First-principles data

Task: estimate the DFT (LDA) result for Sc2Ti6O in P-3m1.
Answer: calculated band gap 0.0 eV

Q: What does GW (G0W0@PBEsol) give for SrLiAs in P-6m2 (using the LiBaAs cell parameters)?
A: The calculated band gap is 1.0 eV.